Simulation summary

1. HfC in #186, B substituting for C (BC) (site 2 of 2), site fraction 1/16: r²SCAN+D3(BJ)-ATM+SOC (remark: doubtful: it includes the strain energy of another functional's geometry) substitutional energy 2.9 eV
2. Cr3Si in #225, Ni substituting for Cr (NiCr) (next to 4 Cr and 4 Si), site fraction 1/24: PET-OMat-S (machine-learned potential) substitutional energy -0.4 eV
3. Ge3Si3N8 in P-6, S substituting for N (next to 3 Ge), 1 in 16: PBEsol substitutional energy 3.5 eV
4. PdAu in #166, Pt substituting for Au (PtAu), biaxially strained by -0.5% in the (0001) plane ({111} in cubic notation), substituted fraction 1/16: PW91 (remark: doubtful: it includes the strain energy of another functional's geometry) substitutional energy 0.3 eV
5. ZnCdSn2O6 in #146, Ga substituting for Sn (GaSn) (site 2 of 2), site fraction 1/8: PBEsol substitutional energy 1.5 eV
6. CuAl in P-6m2, Pb substituting for Cu, 1 in 18: AM05 (remark: doubtful: it includes the strain energy of another functional's geometry) substitutional energy 3.0 eV
7. RuCuAl in F-43m, Cd substituting for Al, 1 in 8: r2SCAN substitutional energy 1.5 eV
8. RuCuAl3 in I4mm, Sn substituting for Al (next to 2 Al, 4 Cu and 4 Ru), 1 in 15: PBE substitutional energy 1.5 eV
9. BaMg2Tl in #225, Hg substituting for Tl (HgTl), site fraction 1/8: PBEsol substitutional energy -0.2 eV
10. Ge9Si5 in #8, P substituting for Si (PSi) (site 2 of 5), site fraction 1/15: PET-OMAD-S (machine-learned potential) substitutional energy 0.4 eV
11. TiPtSi in #62, In substituting for Si (InSi), site fraction 1/8: PET-MAD-S 1.6 (machine-learned potential) substitutional energy 2.1 eV
12. Zr2InC MAX phase in #194, N substituting for C (NC), site fraction 1/8: PBE (remark: doubtful: it includes the strain energy of another functional's geometry) substitutional energy -1.7 eV
13. ordered CdSe0.25Te0.75 in #25, Cl substituting for Se (ClSe), site fraction 1/4: r2SCAN substitutional energy 0.7 eV
14. MnS in #166, P substituting for S (PS), site fraction 1/14: MACE-MPA-0 (machine-learned potential) substitutional energy 0.6 eV
15. In2AlSb3 in #119, Ge substituting for Al (GeAl), site fraction 1/5: PET-OMat-S (machine-learned potential) substitutional energy 0.8 eV
16. Ga6P5As in R3, Al substituting for Ga (site 3 of 4), 1 in 12: PBE substitutional energy -0.4 eV
17. zinc-blende CdTe in #216, Bi substituting for Te (BiTe), site fraction 1/16: r2SCAN (remark: doubtful: it includes the strain energy of another functional's geometry) substitutional energy 2.1 eV
18. ordered W0.75Mo0.25O3 in #75, Ta substituting for W (TaW) (site 3 of 3), site fraction 1/6: vdW-DF-cx (remark: doubtful: it includes the strain energy of another functional's geometry) substitutional energy -0.5 eV
19. eta-Zr4Ru2N, Ti substituting for Zr (TiZr) (6-fold site), site fraction 1/16: r2SCAN substitutional energy -0.4 eV
20. Mo2WS5Se in #156, vanadium substituting for W, site fraction 1/4: PBE+D3(BJ) substitutional energy -0.2 eV
21. YTaO4 in #4, H substituting for O (HO) (site 2 of 4), site fraction 1/16: PBEsol (remark: doubtful: it includes the strain energy of another functional's geometry) substitutional energy 5.3 eV
22. AgCu7O4 in #10, Cl substituting for O (ClO) (4-fold site), site fraction 1/8: PBE (remark: doubtful: it includes the strain energy of another functional's geometry) substitutional energy 1.7 eV
23. TiSn3S8 in #166, Nb substituting for Sn (NbSn), site fraction 1/12: r²SCAN+rVV10 (remark: doubtful) substitutional energy -1.8 eV
24. NaIO2F2 in #63, Hg substituting for Na (HgNa), site fraction 1/4: SevenNet-0 (machine-learned potential) substitutional energy 3.4 eV
25. InGa3Te2S2 in #156, I substituting for Te (ITe) (site 2 of 2), site fraction 1/8: revPBE+D3(BJ) (remark: doubtful: it includes the strain energy of another functional's geometry) substitutional energy -0.3 eV
26. Cd3Hg3Se2Te4 in #1, Al substituting for Hg (AlHg) (site 1 of 3), site fraction 1/6: MACE-MPA-0 (machine-learned potential) substitutional energy -0.3 eV
27. stishovite (SiO2) in #136, Ge substituting for Si (GeSi), site fraction 1/8: r²SCAN+D3(BJ) (remark: doubtful: it includes the strain energy of another functional's geometry) substitutional energy 3.6 eV
28. NaLiAl2O4 in #12, Ba substituting for Na (BaNa), site fraction 1/4: SevenNet-l3i5 (machine-learned potential) substitutional energy 3.6 eV
29. SrAl2Si2 in #164, Y substituting for Sr (YSr), site fraction 1/6: SevenNet-0 (machine-learned potential) substitutional energy -0.3 eV
30. ordered Ta0.5Nb0.5N in #44, S substituting for N (SN) (next to 4 Nb and 2 Ta), site fraction 1/16: PBE substitutional energy 2.3 eV
31. TaWSe4 in #187, P substituting for Se (PSe) (next to 3 W), 1-in-16 doping, with +0.5% equibiaxial strain parallel to (0001): SevenNet-l3i5 (machine-learned potential) (remark: doubtful: it includes the strain energy of another functional's geometry) substitutional energy 0.5 eV
32. YScIn2N4 in R-3m, O substituting for N (next to 3 In and 3 Sc), 1 in 16: r2SCAN (remark: doubtful: it includes the strain energy of another functional's geometry) substitutional energy -1.6 eV